Computed values

Calculations on MgCdZn2O4 (Ima2, orthorhombic) with SevenNet-0 (machine-learned potential) yield a Hill shear modulus of 28.83 GPa, a VRH-averaged elastic modulus E of 79.35 GPa, a highest zone-center phonon frequency of the computed cell of 561.6 cm⁻¹ and an energy relative to the Pm ordering of 1.961 meV atom⁻¹. With r²SCAN, we obtain for V2Se5 (I4/mmm) (at 4 GPa) a unit-cell parameter a of 6.416 angstrom, a lattice parameter c of 10.64 angstrom, a density ρ of 3.767 g/cm³, a nearest-neighbor distance averaged over all atoms of 2.265 angstrom, a shortest center-to-vertex distance in the V coordination polyhedron of 2.199 angstrom and a longest V–X distance (X = first-shell neighbor) of 2.315 angstrom. With RPBE, we obtain for YNbO4 (Cmmm, orthorhombic) (remark: doubtful: it includes the strain energy of another functional's geometry) a formation energy per atom of -2.88 eV/atom. With GGA-PBE, we obtain for In4Al4P4Sb3As (R3m) (-1% biaxial strain in the (0001) plane) a strain energy of 2.141 meV atom⁻¹ and a mean biaxial stress (tension positive) of -1.273 GPa.